* NH₂/NH-terminated amorphous Si₃N₄ (4.3 NH₂/nm², 4.3 NH/nm²), bis(ethylcyclopentadienyl)ruthenium adsorbed on a full inhibitor layer of benzoic acid (bound by PhCOOH + NH2* → C7H5O2* + NH3; 4.3 per nm²), less one molecule per cell,, slab cell with a surface area of 1.16 nm²: transition-state theory on optB88-vdW//r2SCAN+rVV10 (remark: not checked against measurements; one patch of a glass that a learned potential made; the slab has a lower form; with estimated vibrations) Arrhenius activation energy of molecular desorption at 250 °C 0.94 eV, log10 of the molecular desorption rate constant in s⁻¹ at 150 °C 7.0, log10 of the molecular desorption rate constant in s⁻¹ at 250 °C 9.2, log10 of the molecular desorption rate constant in s⁻¹ at 350 °C 10.6
* amorphous TiO₂ with 4.1 OH/nm², tricarbonyl(trimethylenemethane)ruthenium adsorbed on a full inhibitor layer of acetic acid (bound by AcOH + OH* → C2H3O2* + H2O; 4.1 per nm²), less one molecule per cell,, slab cell with a surface area of 1.46 nm²: transition-state theory on ωB97M-V//r2SCAN+rVV10 (remark: not checked against measurements; one patch of a glass that a learned potential made; with estimated vibrations) Arrhenius activation energy of molecular desorption at 250 °C 0.72 eV, log10 of the molecular desorption rate constant in s⁻¹ at 150 °C 9.0, log10 of the molecular desorption rate constant in s⁻¹ at 250 °C 10.7, log10 of the molecular desorption rate constant in s⁻¹ at 350 °C 11.8